| crystal | space group | case | method | remark | result |
|---|---|---|---|---|---|
| tetragonal Co<sub>2</sub>PdCuO | P4/mmm | - | DFT (r2SCAN) | doubtful: the cell isn't fully relaxed | volume 12.1 Å³ per atom |
| Pd7AgSe2 | I4/mmm | neutral Pd vacancy (12-fold site), 30-atom cell | SG4 | - | density of states within about 0.4 eV of the Fermi level 0.644 states/eV per atom |
| orthorhombic Ti<sub>3</sub>Ni<sub>4</sub>Si<sub>4</sub> | Immm | - | DFT (r2SCAN) | - | volume 12.8 Å³ per atom |
| rhombohedral Ni<sub>3</sub>InSnSe<sub>2</sub> | R-3m | neutral missing Sn atom, 28-atom cell | AM05 | - | density of states within about 0.4 eV of the Fermi level 0.555 states/eV per atom |
| CaZnAl | Imm2 | (100) surface, 9.0 Å film | BLYP | doubtful: it includes the strain energy of another functional's geometry | surface energy 0.87 J/m² |
| monoclinic Ba<sub>2</sub>GeNAs | P2<sub>1</sub>/m | (010) slab, 4.2 Å film | hybrid DFT (HSE06) | - | electron affinity 2.07 eV |
| orthorhombic ordered Ge<sub>0.5</sub>Si<sub>0.5</sub>C | Ama2 | - | PET-OMAD-S (machine-learned potential) | doubtful: it relaxed to a cell whose proportions differ from the given one's by over 8% | volume 14.2 Å³ per atom |
| MnNi3Zn2 | P-3m1 | (10-10) surface, 7.0 Å film | DFT (r2SCAN) | - | net magnetic moment 0.80 μB per atom |
| rocksalt InAs | Fm-3m | Si substitutional on In, 6.25% Si | hybrid DFT (HSE06) | doubtful: the k-mesh, or the interpolation on it, may be too coarse | density of states within about 0.4 eV of the Fermi level 0.445 states/eV per atom |
| tetragonal FeNi<sub>7</sub> | P4/mmm | neutral missing Ni atom (site 2 of 3), 32-atom cell | DFT (PBEsol) | - | density of states within about 0.4 eV of the Fermi level 1.240 states/eV per atom; spin polarisation near the Fermi level -56.87 %; net spin moment of the cell 27.69 μB; largest spin moment on one atom 2.852 μB |
| orthorhombic Mo<sub>2</sub>WPt<sub>6</sub>CuNi<sub>2</sub> | Cmmm | - | r2SCAN+rVV10 | - | formation energy -0.23 eV per atom |
| cubic Ti<sub>3</sub>In | Pm-3m | Ge substitutional on In, 1 in 8 | DFT (r2SCAN) | - | density of states within about 0.4 eV of the Fermi level 1.229 states/eV per atom |
| tetragonal TaTiNb<sub>4</sub>Ge<sub>4</sub> | P4/m | - | rMS-RPBEl | doubtful: it includes the strain energy of another functional's geometry | formation energy -0.55 eV per atom |
| cubic Ba<sub>4</sub>Sb<sub>3</sub> | I-43d | Sr substitutional on Ba, 1 in 16 | HSE12 | - | density of states within about 0.4 eV of the Fermi level 0.790 states/eV per atom |
| Ba4SbTe2Cl | I4/mmm | (100) surface, 6.9 Å film | DFT (r2SCAN) | - | electron affinity 2.16 eV |
| orthorhombic Bi<sub>2</sub>S<sub>2</sub>Se | Immm | (010) slab, 13.8 Å film | HISS | - | computed smallest direct gap 1.803 eV |